First-principles data

With r2SCAN+D3(BJ), we obtain for C10H12O8 (P-1) (P = 1.5 GPa) a theoretical electronic band gap of 3.3 eV.

Calculations on Au2Rh7 (P-31m) with SevenNet-l3i5 (machine-learned potential) yield a stiffness matrix element C44 of 51.62 GPa, a polycrystalline Poisson's ratio ν (Hill average) of 0.373, a longitudinal acoustic velocity (polycrystalline average) of 4.678 km s⁻¹, a polycrystalline transverse sound velocity of 2.105 km s⁻¹ and a Debye characteristic temperature from elastic data of 285.6 K.